DFT results

Mg3Fe3O8 in #12, double counting: following, kelvin: 600 / PBEsol+DMFT at 600 K, paramagnetic / paramagnet's largest lasting local moment along one axis by DMFT: 4.7 μB / largest instantaneous local moment along one axis by DMFT: 4.70 μB
CaCu2O3 in Cmmm, double counting: following, kelvin: 600 / PBEsol+DMFT at 600 K, paramagnetic / paramagnet's largest lasting local moment along one axis by DMFT: 0.8 μB / largest instantaneous local moment along one axis by DMFT: 0.92 μB
Ni2PdBr6 in #162, double counting: following, kelvin: 600 / PBEsol+DMFT at 600 K, paramagnetic / paramagnet's largest lasting local moment along one axis by DMFT: 1.9 μB / largest instantaneous local moment along one axis by DMFT: 1.90 μB
Ca2Cu3O5 in #65, double counting: following, kelvin: 600 / PBEsol+DMFT at 600 K, paramagnetic / paramagnet's largest lasting local moment along one axis by DMFT: 0.4 μB / largest instantaneous local moment along one axis by DMFT: 0.91 μB